First-principles data

DFT-PBEsol predicts that the monoclinic GaAlO3 (001) surface (C2/m) (t_film = 5.6 Å) has an ionisation energy of 6.70 eV. Experimentally, the (110) surface of ZnSe (F-43m) has an ionisation energy of 6.82 eV ((110) face, photothreshold). hybrid DFT (HSE06) gives the (110) surface of zinc-blende ZnSe (F-43m) (7.9 Å film) an ionisation energy of 6.27 eV. DFT-PBE gives the (11-20) surface of Pb2SSe (R-3m) (4.2 Å film) an ionisation energy of 4.75 eV. DFT (LDA) gives a sheet of GeBiSbTe4 (remark: doubtful) an ionisation energy of 5.29 eV. DFT-PBE gives the (010) surface of BaGa2As2 (P21/c) (20.2 Å film) an ionisation energy of 4.18 eV. DFT (LDA) predicts that a two-dimensional structure of CrPS4 (C2/m) (2-layer stack) has an ionisation energy of 5.60 eV. DFT-PBE predicts that the AlB3N3P (010) surface (Cm) (t_film = 7.0 Å) has an ionisation energy of 5.03 eV. AM05 gives the GaAl2As2P (010) surface (Cm) (t_film = 6.0 Å) an ionisation energy of 5.30 eV. HSE06@PBE predicts that the AlPO4 (001) surface (P21) (t_film = 4.5 Å) has an ionisation energy of 9.65 eV. r2SCAN+D3(BJ)-ATM gives a sheet of NbMoReS6 (Cm) (1 layer) an ionisation energy of 5.82 eV. r2SCAN+rVV10 predicts that a two-dimensional structure of BN (P-6m2) (4-layer stack) (remark: doubtful) has an ionisation energy of 6.09 eV. DFT-PBE gives the (001) surface of rock-salt SnTe (Fm-3m) (19.2 Å film) an ionisation energy of 4.13 eV. DFT-PBEsol gives the Mg3H2Cl4 (100) surface (I4/mmm) (t_film = 7.3 Å) an ionisation energy of 7.36 eV. WC gives the ordered In0.5Al0.5Sb (11-20) surface (P3m1) (t_film = 8.9 Å) an ionisation energy of 4.94 eV. RPBE gives a two-dimensional structure of AlNbN2Br2 (Pm) (2-layer stack) (remark: doubtful) an ionisation energy of 5.41 eV. r2SCAN+D3(BJ) gives a sheet of LaOI (P4/nmm) (1 layer) an ionisation energy of 6.88 eV.